Calculated properties

1. WC-type molybdenum mononitride in P-6m2: PW91+SOC density of states within about 0.2 eV of the Fermi level 0.564 states/eV per atom, mean Fermi velocity 6.037 10⁵ m/s
2. K₄As₃ in Cmcm: PBE volume 34.1 Å³ per atom
3. zinc aluminum selenide, atomically thin sheet, in the ZnAl₂S₄ lattice: HSE06@PBE calculated band gap 1.53 eV
4. monoclinic HfO2 in P21/c, -1% uniaxial strain along [001]: PBEsol mean electron mass 1.23 electron masses
5. gallium oxide in R-3, ε_[0001] = -1.2%, uniaxial: PBEsol energy relative to the unstrained cell 1.012 meV/atom, uniaxial stress, positive in tension -2.689 GPa
6. InGaTe₂ in I222, biaxial ε_∥ = -1%, (100) plane: PET-OMat-S (machine-learned potential) volume 30.8 Å³ per atom
7. BiSbI in Cm: r2SCAN+D3(BJ) (remark: doubtful: the gap is so narrow that the bands may be inverted) mean electron mass 0.27 electron masses
8. PbCd3Se4 in Cm, +1.2% biaxial strain in the (100) plane: PET-OMat-S+D3(BJ) (machine-learned potential) energy relative to the unstrained cell 1.530 meV/atom, mean in-plane stress, positive in tension 0.701 GPa
9. SrPtAs in P6₃/mmc, ε_[1-100] = -3.6%, uniaxial: PET-OMat-S (machine-learned potential) volume 24.0 Å³ per atom
10. HfZrV₂Si₂Ge₂ in Pmm2, -2.25% strain along the [001] axis, no transverse cell relaxation: PET-OMAD-S (machine-learned potential) energy relative to the unstrained cell 3.979 meV/atom, uniaxial stress, positive in tension -3.694 GPa
11. Hg₈S₅Se₃ in P3m1: PBEsol volume 26.8 Å³ per atom
12. Sc₄In₃N₇ in C2/m, ε_[010] = +1%, uniaxial: optB88-vdW mean electron mass 0.90 electron masses
13. Ga₂S₂Te in I4₁md, biaxial ε_∥ = +3.6%, (001) plane: PBEsol volume 26.4 Å³ per atom
14. ScGe₂SbS₅, atomically thin sheet, in-plane ε_xx = ε_yy = +1.5%: SCAN hole mass (harmonic mean over directions) 0.701 m_e
15. MgZnO2 in P3m1: PBE+D3(BJ) (remark: doubtful: it includes the strain energy of another functional's geometry) energy relative to the Amm2 structure 25.21 meV/atom
16. NbMoN₂ in P-3m1, -3% strain along the [0001] axis, no transverse cell relaxation: PET-OMat-S (machine-learned potential) energy relative to the unstrained cell 21.10 meV/atom, uniaxial stress, positive in tension -21.98 GPa